Q: What does transition-state theory on optB88-vdW//r²SCAN+rVV10 give for (cyclopentadienyl)tris(dimethylamido)hafnium adsorbed on a full inhibitor layer of trimethoxy(phenyl)silane (bound by SiPh(OMe)3 + H* → SiC8H11O2* + CH4O; 2.1 per nm²) on amorphous SiO2 film surface with an areal OH density of 4.1/nm² (supercell area of 1.45 nm²) (remark: not checked against measurements; one patch of a glass that a learned potential made; the slab has a lower form; with estimated vibrations)?
A: The Arrhenius parameter E_a of molecular desorption at 250 °C is 0.89 eV, the log10 of the molecular desorption rate constant in s⁻¹ at 150 °C is 8.4, the log10 of the molecular desorption rate constant in s⁻¹ at 250 °C is 10.5 and the log10 of the molecular desorption rate constant in s⁻¹ at 350 °C is 11.9.

Q: What does transition-state theory on rev-vdW-DF2//r²SCAN+rVV10 give for RuO4 adsorbed on a full inhibitor layer of methanethiol (bound by MeSH → CH3S* + ½ H2; 6.3 per nm²) on bare (0001) face of ruthenium (supercell area of 1.57 nm²) (remark: not checked against measurements; the adsorbed precursor is ionized, so this holds only at about one per cell; with estimated vibrations)?
A: The Arrhenius parameter E_a of molecular desorption at 250 °C is 1.15 eV, the log10 of the molecular desorption rate constant in s⁻¹ at 150 °C is 1.6, the log10 of the molecular desorption rate constant in s⁻¹ at 250 °C is 4.3 and the log10 of the molecular desorption rate constant in s⁻¹ at 350 °C is 6.1.

Task: estimate the transition-state theory on optB88-vdW//r²SCAN+rVV10 result for bis(tert-butylimido)bis(dimethylamido)molybdenum adsorbed on a full inhibitor layer of acetylacetone (enol) (bound by Hacac + OH* → C5H7O2* + H2O; 3.6 per nm²), less one molecule per cell, on amorphous Al2O3 with 7.2 OH per nm² (1.11 nm² cell) (remark: not checked against measurements; crowded by its periodic images; one patch of a glass that a learned potential made; the slab has a lower form; with estimated vibrations).
Answer: Arrhenius parameter E_a of molecular desorption at 250 °C 1.36 eV, log10 of the molecular desorption rate constant in s⁻¹ at 150 °C 3.5, log10 of the molecular desorption rate constant in s⁻¹ at 250 °C 6.7 and log10 of the molecular desorption rate constant in s⁻¹ at 350 °C 8.7

Q: What does transition-state theory on ωB97M-V//r²SCAN+rVV10 give for bis(2,4-dimethylpentadienyl)ruthenium adsorbed on a full inhibitor layer of acetic acid (bound by AcOH + NH2* → C2H3O2* + NH3; 4.3 per nm²) on a-Si3N4 with 4.3 NH2/nm² and 4.3 NH/nm² (supercell area of 1.16 nm²) (remark: not checked against measurements; one patch of a glass that a learned potential made; the slab has a lower form; with estimated vibrations)?
A: The Arrhenius parameter E_a of molecular desorption at 250 °C is 0.84 eV, the log10 of the molecular desorption rate constant in s⁻¹ at 150 °C is 8.9, the log10 of the molecular desorption rate constant in s⁻¹ at 250 °C is 10.9 and the log10 of the molecular desorption rate constant in s⁻¹ at 350 °C is 12.1.

Task: estimate the transition-state theory on r²SCAN+rVV10 result for tetrakis(dimethylamido)hafnium adsorbed on a full inhibitor layer of butylphosphonic acid (bound by BuPO3H2 + OH* → PC4H10O3* + H2O; 4.7 per nm²), less one molecule per cell, on amorphous Ta2O5 film surface with an areal OH density of 4.7/nm² (supercell area of 1.27 nm²) (remark: not checked against measurements; one patch of a glass that a learned potential made; the reference layer relaxed to a lower form; the slab has a lower form; with estimated vibrations).
Answer: Arrhenius parameter E_a of molecular desorption at 250 °C 0.79 eV, log10 of the frequency factor for molecular desorption in s⁻¹ at 250 °C 19.1, log10 of the molecular desorption rate constant in s⁻¹ at 150 °C 9.7, log10 of the molecular desorption rate constant in s⁻¹ at 250 °C 11.5 and log10 of the molecular desorption rate constant in s⁻¹ at 350 °C 12.7

Task: estimate the transition-state theory on r²SCAN+rVV10 result for butylsilane adsorbed on bare (110) face of tungsten (supercell area of 1.13 nm²).
Answer: Arrhenius parameter E_a of molecular desorption at 250 °C 3.59 eV, log10 of the frequency factor for molecular desorption in s⁻¹ at 250 °C 18.7, log10 of the molecular desorption rate constant in s⁻¹ at 150 °C -24.1, log10 of the molecular desorption rate constant in s⁻¹ at 250 °C -15.9, log10 of the molecular desorption rate constant in s⁻¹ at 350 °C -10.4 and log10 of the molecular desorption rate constant in s⁻¹ at 450 °C -6.4

Q: What does transition-state theory on optB88-vdW//r²SCAN+rVV10 give for bis(dimethylamino)dimethylsilane adsorbed on TiN(111) with θ(O) = 1 at the next N sites and θ(H) = 1/3 on top of the O (supercell area of 0.93 nm²) (remark: not checked against measurements)?
A: The Arrhenius parameter E_a of molecular desorption at 250 °C is 1.26 eV, the log10 of the molecular desorption rate constant in s⁻¹ at 150 °C is 3.8, the log10 of the molecular desorption rate constant in s⁻¹ at 250 °C is 6.7, the log10 of the molecular desorption rate constant in s⁻¹ at 350 °C is 8.6 and the log10 of the molecular desorption rate constant in s⁻¹ at 450 °C is 10.0.

Task: estimate the transition-state theory on optB88-vdW//r²SCAN+rVV10 result for tricarbonyl(trimethylenemethane)ruthenium adsorbed on a full inhibitor layer of 3-hexyne (bound by hexyne + H* → C6H11*; 3.0 per nm²), less one molecule per cell, on hydroxylated monoclinic ZrO2(-111), with 4.5 bridging OH per nm² (1.33 nm² cell) (remark: not checked against measurements; the reference layer relaxed to a lower form; with estimated vibrations).
Answer: Arrhenius parameter E_a of molecular desorption at 250 °C 0.73 eV, log10 of the molecular desorption rate constant in s⁻¹ at 150 °C 9.8, log10 of the molecular desorption rate constant in s⁻¹ at 250 °C 11.4 and log10 of the molecular desorption rate constant in s⁻¹ at 350 °C 12.6

Q: What does transition-state theory on optB88-vdW//r²SCAN+rVV10 give for H2 adsorbed on a full inhibitor layer of pyrrole (bound by pyrrole → C4H4N* + ½ H2; 4.6 per nm²) on bare (110) face of molybdenum (supercell area of 1.54 nm²) (remark: r2SCAN+rVV10 missed its lab check on layers' densities and losses)?
A: The Arrhenius parameter E_a of molecular desorption at 250 °C is 0.01 eV, the log10 of the molecular desorption rate constant in s⁻¹ at 150 °C is 12.6, the log10 of the molecular desorption rate constant in s⁻¹ at 250 °C is 12.7, the log10 of the molecular desorption rate constant in s⁻¹ at 350 °C is 12.7 and the log10 of the molecular desorption rate constant in s⁻¹ at 450 °C is 12.7.

Task: estimate the transition-state theory on r²SCAN+rVV10 result for tricarbonyl(trimethylenemethane)ruthenium adsorbed on amorphous Si2N2O with 1.7 NH2, 3.4 OH and 3.4 NH per nm² (1.18 nm² cell) (remark: not checked against measurements; one patch of a glass that a learned potential made; the slab has a lower form).
Answer: Arrhenius parameter E_a of molecular desorption at 250 °C 0.62 eV, log10 of the frequency factor for molecular desorption in s⁻¹ at 250 °C 17.2, log10 of the molecular desorption rate constant in s⁻¹ at 150 °C 9.8, log10 of the molecular desorption rate constant in s⁻¹ at 250 °C 11.2, log10 of the molecular desorption rate constant in s⁻¹ at 350 °C 12.2 and log10 of the molecular desorption rate constant in s⁻¹ at 450 °C 12.8

Task: estimate the transition-state theory on optB88-vdW//r²SCAN+rVV10 result for HfCl4 adsorbed on clean NiAl (110) facet (supercell area of 0.92 nm²) (remark: not checked against measurements).
Answer: Arrhenius parameter E_a of molecular desorption at 250 °C 1.33 eV, log10 of the molecular desorption rate constant in s⁻¹ at 150 °C 0.9, log10 of the molecular desorption rate constant in s⁻¹ at 250 °C 4.0, log10 of the molecular desorption rate constant in s⁻¹ at 350 °C 6.0 and log10 of the molecular desorption rate constant in s⁻¹ at 450 °C 7.5

Task: estimate the transition-state theory on r²SCAN+rVV10 result for MoF6 adsorbed on bare cubic TaN(100), distorted (supercell area of 1.54 nm²) (remark: not checked against measurements; a structure isn't fully relaxed; the ideal slab's distortion is peculiar to this cell).
Answer: Arrhenius parameter E_a of molecular desorption at 250 °C 5.79 eV, log10 of the frequency factor for molecular desorption in s⁻¹ at 250 °C 18.4, log10 of the molecular desorption rate constant in s⁻¹ at 150 °C -50.6, log10 of the molecular desorption rate constant in s⁻¹ at 250 °C -37.4, log10 of the molecular desorption rate constant in s⁻¹ at 350 °C -28.4 and log10 of the molecular desorption rate constant in s⁻¹ at 450 °C -22.0